Relaxed structures from a DFT study of the reaction SiH2Cl2* → SiHCl2* + H* on Si-terminated PtSi(011) (axes b < a < c) precovered with 15.8 Si per nm²

They can include metastable forms and reference structures, such as a clean host or a free molecule. Learned potentials proposed many of the starting structures, and made any amorphous part.

A slab (Pt48Si73), relaxed in rev-vdW-DF2 with the first 48 atoms held:
121
Lattice="13.2958 0 0 -5.9615 11.8844 0 0 0 30" pbc="T T F"
Si 6.135 1.099 6
Si 12.101 1.52 6
Si 1.321 4.07 6
Si 7.286 4.491 6
Si -3.494 7.041 6
Si 2.472 7.462 6
Si 4.988 10.012 6
Si -2.342 10.433 6
Pt 3.877 0.831 6.859
Pt 8.06 2.352 6.859
Pt -0.938 3.802 6.859
Pt 3.245 5.323 6.859
Pt 7.544 6.773 6.859
Pt -1.569 8.294 6.859
Pt 2.729 9.744 6.859
Pt 6.912 11.265 6.859
Pt 10.164 0.376 7.21
Pt 1.167 1.826 7.21
Pt 5.35 3.347 7.21
Pt 9.648 4.797 7.21
Pt 0.535 6.318 7.21
Pt 4.834 7.768 7.21
Pt -4.279 9.289 7.21
Pt 0.019 10.739 7.21
Si 7.906 0.108 8.069
Si 10.422 2.658 8.069
Si 3.091 3.079 8.069
Si 5.607 5.629 8.069
Si -1.723 6.051 8.069
Si 0.793 8.601 8.069
Si 6.758 9.022 8.069
Si -4.021 11.572 8.069
Si 4.608 0.151 9.099
Si 7.124 2.701 9.099
Si -0.206 3.122 9.099
Si 2.31 5.672 9.099
Si 8.275 6.093 9.099
Si -2.505 8.643 9.099
Si 3.461 9.065 9.099
Si 5.977 11.615 9.099
Pt 0.567 0.984 9.958
Pt 4.866 2.433 9.958
Pt 9.049 3.955 9.958
Pt 0.051 5.405 9.958
Pt 4.234 6.926 9.958
Pt 8.533 8.376 9.958
Pt -0.58 9.897 9.958
Pt 3.719 11.347 9.958
Pt 6.953 0.449 10.278
Pt 11.158 1.958 10.277
Pt 2.111 3.392 10.282
Pt 6.35 4.929 10.302
Pt -2.694 6.369 10.292
Pt 1.511 7.902 10.317
Pt -3.316 10.869 10.3
Pt 5.829 9.365 10.377
Si 2.902 1.282 11.11
Si 8.895 1.698 11.113
Si -1.915 4.25 11.116
Si 4.076 4.643 11.056
Si -0.755 7.64 11.122
Si 1.767 10.205 11.112
Si 6.579 7.212 11.157
Si 7.732 10.633 11.258
Si -0.369 1.256 12.221
Si 0.741 4.671 12.208
Si 3.297 7.176 12.217
Si 9.263 7.605 12.197
Si -1.556 10.238 12.186
Si 4.435 10.533 12.208
Si 5.609 1.803 12.272
Si 8.052 4.276 12.269
Pt 10.63 0.918 12.953
Pt -3.888 9.859 13.027
Pt 0.431 11.507 13.02
Pt 1.548 2.567 13.076
Pt 10.072 5.518 13.128
Pt 0.98 6.904 13.073
Pt 5.223 8.429 13.189
Pt 3.588 0.474 13.267
Pt -1.176 3.439 13.297
Pt 3.156 4.932 13.262
Pt -1.68 8.031 13.33
Pt 2.488 9.345 13.273
Pt 8.051 2.013 13.353
Pt 7.328 6.424 13.373
Pt 6.762 10.978 13.649
Pt 5.99 3.799 13.767
Si 3.816 2.751 14.19
Si 9.905 3.27 14.238
Si -0.959 5.779 14.178
Si 4.992 6.111 14.232
Si 7.586 8.73 14.234
Si 0.207 9.329 14.169
Si 2.728 11.656 14.17
Si 1.327 0.47 14.391
Si 5.593 0.012 15.312
Si 11.204 0.273 15.378
Si -3.387 9.451 15.502
Si 1.037 2.745 15.611
Si 1.135 6.473 15.569
Si 4.405 8.425 15.576
Si 11.982 2.478 15.69
Si 10.169 5.523 15.694
Si 2.713 4.779 15.793
Si 8.072 6.58 15.799
Si 2.06 8.696 15.802
Si -2.697 11.651 15.765
Si 6.077 2.433 15.867
Si -1.451 8.274 15.935
Si 8.371 1.893 16.008
Si 6.13 10.014 16.033
Si 6.389 4.969 16.059
Si 3.16 11.569 16.497
Si 3.758 2.74 16.606
Si 4.485 6.287 16.644
Si 0.188 9.919 16.627
Si -0.984 6.091 16.74
Si 10.066 3.413 16.771
Si 8.04 8.74 16.761
Si 2.053 1.204 17.228
